Calculated properties

Calculations on KPb2F5 [I4/mmm] with vdW-DF3-opt2 yield an isotropic shear modulus μ (Hill approximation) of 18.00 GPa, an E$_{VRH}$ of 44.95 GPa, a second-order elastic constant C$_{11}$ of 95.81 GPa, a second-order elastic constant C$_{12}$ of 26.74 GPa and a second-order elastic constant C$_{13}$ of 9.21 GPa.
With MACE-MPA-0 (machine-learned potential), we obtain for FeMnCo$_{2}$Pt$_{8}$ [P-31m, trigonal] an isotropic shear modulus μ (Hill approximation) of 72.73 GPa, an E$_{VRH}$ of 197.7 GPa, a second-order elastic constant C$_{11}$ of 343.7 GPa, a second-order elastic constant C$_{12}$ of 201.9 GPa, a second-order elastic constant C$_{13}$ of 157.3 GPa and a second-order elastic constant C$_{33}$ of 378.3 GPa.
With rev-vdW-DF2, we obtain for LaHAt2 [R3m, rhombohedral] (using the LaFAt2 cell parameters) an isotropic shear modulus μ (Hill approximation) of 11.39 GPa, an E$_{VRH}$ of 27.92 GPa, a second-order elastic constant C$_{11}$ of 56.80 GPa, a second-order elastic constant C$_{12}$ of 12.30 GPa and a second-order elastic constant C$_{13}$ of 4.09 GPa.
With SevenNet-0 (machine-learned potential), we obtain for Cd2GePbP4 [I-4] an isotropic shear modulus μ (Hill approximation) of 12.98 GPa, an E$_{VRH}$ of 35.74 GPa, a second-order elastic constant C$_{11}$ of 59.52 GPa, a second-order elastic constant C$_{12}$ of 42.04 GPa, a second-order elastic constant C$_{13}$ of 43.04 GPa and a second-order elastic constant C$_{33}$ of 61.08 GPa.
With Stillinger-Weber (force field), we obtain for Cd$_{6}$S$_{2}$Se$_{3}$Te [Cm, monoclinic] an isotropic shear modulus μ (Hill approximation) of 31.14 GPa, an E$_{VRH}$ of 78.27 GPa, a ν (Hill average) of 0.257, a speed of sound (longitudinal, polycrystalline) of 4.153 km s⁻¹, a polycrystalline transverse sound velocity of 2.376 km s⁻¹ and a Debye characteristic temperature from elastic data of 259.8 K.
With MACE-MPA-0 (machine-learned potential), we obtain for Zn$_{3}$Y$_{2}$O$_{6}$ [R3m, rhombohedral] an isotropic shear modulus μ (Hill approximation) of 43.17 GPa, an E$_{VRH}$ of 115.9 GPa, a second-order elastic constant C$_{11}$ of 194.7 GPa, a second-order elastic constant C$_{12}$ of 112.1 GPa, a second-order elastic constant C$_{13}$ of 81.71 GPa and a second-order elastic constant C$_{33}$ of 170.7 GPa.
With MACE-MPA-0 (machine-learned potential), we obtain for FeRh$_{4}$ZnCd$_{2}$ [P4/mmm, tetragonal] (remark: not the ground state) an isotropic shear modulus μ (Hill approximation) of 48.64 GPa, an E$_{VRH}$ of 131.8 GPa, a second-order elastic constant C$_{11}$ of 236.1 GPa, a second-order elastic constant C$_{12}$ of 83.55 GPa, a second-order elastic constant C$_{13}$ of 132.7 GPa and a second-order elastic constant C$_{33}$ of 188.9 GPa.
With PET-OMat-S (machine-learned potential), we obtain for HfPdCo [I4mm, tetragonal] an isotropic shear modulus μ (Hill approximation) of 40.19 GPa, an E$_{VRH}$ of 110.2 GPa, a second-order elastic constant C$_{11}$ of 166.9 GPa, a second-order elastic constant C$_{12}$ of 134.0 GPa, a second-order elastic constant C$_{13}$ of 122.5 GPa and a second-order elastic constant C$_{33}$ of 194.9 GPa.
Calculations on Mo$_{4}$Ir [I4/m, tetragonal] with PET-OMat-S (machine-learned potential) yield an isotropic shear modulus μ (Hill approximation) of 78.27 GPa, an E$_{VRH}$ of 213.1 GPa, a second-order elastic constant C$_{11}$ of 376.8 GPa, a second-order elastic constant C$_{12}$ of 161.0 GPa, a second-order elastic constant C$_{13}$ of 237.5 GPa and a second-order elastic constant C$_{33}$ of 280.8 GPa.
Calculations on Li$_{2}$In$_{2}$Te$_{3}$S [C2, monoclinic] with PET-OMAD-S (machine-learned potential) yield an isotropic shear modulus μ (Hill approximation) of 11.99 GPa, an E$_{VRH}$ of 31.48 GPa, a ν (Hill average) of 0.313, a speed of sound (longitudinal, polycrystalline) of 3.082 km s⁻¹, a polycrystalline transverse sound velocity of 1.609 km s⁻¹ and a Debye characteristic temperature from elastic data of 173.4 K.
Calculations on Y3O2 [R-3m] with PBEsol yield an isotropic shear modulus μ (Hill approximation) of 52.33 GPa, an E$_{VRH}$ of 134.2 GPa, a second-order elastic constant C$_{11}$ of 189.6 GPa, a second-order elastic constant C$_{12}$ of 60.21 GPa, a second-order elastic constant C$_{13}$ of 64.22 GPa and a second-order elastic constant C$_{33}$ of 169.7 GPa.
With PET-OMat-S (machine-learned potential), we obtain for Ge$_{3}$Sn$_{2}$Se$_{2}$Te$_{3}$ [C2/m, monoclinic] an isotropic shear modulus μ (Hill approximation) of 22.93 GPa, an E$_{VRH}$ of 57.92 GPa, a ν (Hill average) of 0.263, a speed of sound (longitudinal, polycrystalline) of 3.451 km s⁻¹, a polycrystalline transverse sound velocity of 1.957 km s⁻¹ and a Debye characteristic temperature from elastic data of 214.3 K.
With PBEsol, we obtain for Mg$_{2}$Ta$_{2}$O$_{7}$ [Fd-3m, cubic] an isotropic shear modulus μ (Hill approximation) of 89.97 GPa, an E$_{VRH}$ of 223.5 GPa, a second-order elastic constant C$_{11}$ of 275.3 GPa, a second-order elastic constant C$_{12}$ of 78.74 GPa and a second-order elastic constant C$_{44}$ of 84.83 GPa.
With r2SCAN, we obtain for Ta$_{5}$Mn$_{4}$Ir [P4/mmm, tetragonal] an isotropic shear modulus μ (Hill approximation) of 98.35 GPa, an E$_{VRH}$ of 261.9 GPa, a second-order elastic constant C$_{11}$ of 421.1 GPa, a second-order elastic constant C$_{12}$ of 128.9 GPa, a second-order elastic constant C$_{13}$ of 218.4 GPa and a second-order elastic constant C$_{33}$ of 356.3 GPa.
With PBEsol, we obtain for K$_{2}$Li$_{2}$HfSe$_{4}$ [C2/m, monoclinic] an isotropic shear modulus μ (Hill approximation) of 21.18 GPa, an E$_{VRH}$ of 52.57 GPa, a ν (Hill average) of 0.241, a speed of sound (longitudinal, polycrystalline) of 3.673 km s⁻¹ and a polycrystalline transverse sound velocity of 2.145 km s⁻¹.
With PET-OMat-S (machine-learned potential), we obtain for Ca$_{2}$Pt$_{2}$Zn [Immm, orthorhombic] an isotropic shear modulus μ (Hill approximation) of 33.08 GPa, an E$_{VRH}$ of 86.97 GPa, a ν (Hill average) of 0.315, a speed of sound (longitudinal, polycrystalline) of 3.842 km s⁻¹, a polycrystalline transverse sound velocity of 1.998 km s⁻¹ and a Debye characteristic temperature from elastic data of 239.5 K.
Calculations on Mg$_{3}$LaSc$_{2}$ [P4/mmm, tetragonal] with SevenNet-l3i5 (machine-learned potential) (remark: doubtful: it relaxed to a cell whose proportions differ from the given one's by over 8%) yield an isotropic shear modulus μ (Hill approximation) of 14.74 GPa, an E$_{VRH}$ of 39.83 GPa, a second-order elastic constant C$_{11}$ of 48.79 GPa, a second-order elastic constant C$_{12}$ of 42.55 GPa, a second-order elastic constant C$_{13}$ of 41.47 GPa and a second-order elastic constant C$_{33}$ of 54.20 GPa.
With MACE-MPA-0 (machine-learned potential), we obtain for MgLaIrGe$_{2}$ [C2, monoclinic] an isotropic shear modulus μ (Hill approximation) of 46.56 GPa, an E$_{VRH}$ of 117.8 GPa, a highest Gamma-point phonon wavenumber of the calculated cell of 320.3 1/cm, a relative energy vs. I-4m2 ordering of -7.752 meV/atom, a ν (Hill average) of 0.265 and a speed of sound (longitudinal, polycrystalline) of 4.199 km s⁻¹.
With PET-OMAD-S (machine-learned potential), we obtain for YScCTe [P6$_{3}$mc, hexagonal] an isotropic shear modulus μ (Hill approximation) of 58.86 GPa, an E$_{VRH}$ of 146.4 GPa, a second-order elastic constant C$_{11}$ of 159.3 GPa, a second-order elastic constant C$_{12}$ of 52.86 GPa, a second-order elastic constant C$_{13}$ of 66.38 GPa and a second-order elastic constant C$_{33}$ of 169.7 GPa.
With SevenNet-0 (machine-learned potential), we obtain for Ni5Li2Sn [I4/mmm] (remark: doubtful: it relaxed to a cell whose proportions differ from the given one's by over 8%) an isotropic shear modulus μ (Hill approximation) of 42.12 GPa, an E$_{VRH}$ of 114.7 GPa, a second-order elastic constant C$_{11}$ of 244.0 GPa, a second-order elastic constant C$_{12}$ of 81.97 GPa, a second-order elastic constant C$_{13}$ of 135.2 GPa and a second-order elastic constant C$_{33}$ of 130.1 GPa.
Calculations on 1T-PtS$_{2}$ [P-3m1, trigonal] with optB88-vdW yield an isotropic shear modulus μ (Hill approximation) of 33.34 GPa, an E$_{VRH}$ of 81.50 GPa, a second-order elastic constant C$_{11}$ of 191.8 GPa, a second-order elastic constant C$_{12}$ of 59.11 GPa and a second-order elastic constant C$_{13}$ of 27.60 GPa.
Calculations on Cu$_{2}$Nb$_{2}$SeS$_{5}$ [Cm, monoclinic] with SevenNet-0 (machine-learned potential) yield an isotropic shear modulus μ (Hill approximation) of 23.77 GPa, an E$_{VRH}$ of 64.55 GPa, a ν (Hill average) of 0.358, a speed of sound (longitudinal, polycrystalline) of 4.477 km s⁻¹, a polycrystalline transverse sound velocity of 2.106 km s⁻¹ and a Debye characteristic temperature from elastic data of 273.8 K.
Calculations on NbSiC2 [R3m] with PET-OMat-S (machine-learned potential) yield an isotropic shear modulus μ (Hill approximation) of 78.37 GPa, an E$_{VRH}$ of 205.9 GPa, a second-order elastic constant C$_{11}$ of 324.9 GPa, a second-order elastic constant C$_{12}$ of 107.8 GPa, a second-order elastic constant C$_{13}$ of 103.6 GPa and a second-order elastic constant C$_{33}$ of 383.0 GPa.
With PET-OMat-S (machine-learned potential), we obtain for ScTiFe$_{2}$ [P4/mmm, tetragonal] an isotropic shear modulus μ (Hill approximation) of 59.07 GPa, an E$_{VRH}$ of 155.2 GPa, a second-order elastic constant C$_{11}$ of 254.7 GPa, a second-order elastic constant C$_{12}$ of 79.99 GPa, a second-order elastic constant C$_{13}$ of 83.15 GPa and a second-order elastic constant C$_{33}$ of 247.8 GPa.